Calculated properties

| formula | system | functional | remark | log10 kf(200 °C) in s⁻¹ | log10 kf(300 °C) in s⁻¹ | log10 kf(400 °C) in s⁻¹ | base-10 logarithm of the per-site reverse rate constant in s⁻¹ at 300 °C and unit coverages | log10 γ at 300 °C, γ = reaction probability per gas-surface collision |
|---|---|---|---|---|---|---|---|---|
| dissociation step acacH(ad) → acac(ad) + H(ad) on the Mo(111) facet | Hacac: acetylacetone (enol), acac: acetylacetonate | harmonic transition-state theory on optB88-vdW//rev-vdW-DF2 | the same calculation in rev-vdW-DF2 missed its lab check on barriers | 9.3 | 10.0 | 10.6 | -0.8 | 0.0 |
| splitting of an adsorbed H2 molecule into 2 H adatoms on Ru(10-15) | - | harmonic transition-state theory on RPBE//rev-vdW-DF2 | it probably has a faster way to split | 12.1 | 12.2 | 12.4 | 7.2 | 0.0 |